WSeTe (P-6m2, #187), ordering with P-6m2 symmetry, 7% of pairs unlike | DFT (LDA) (remark: doubtful: it includes the strain energy of another functional's geometry) | energy relative to the P-6m2 ordering with 0% unlike pairs -0.499 meV/atom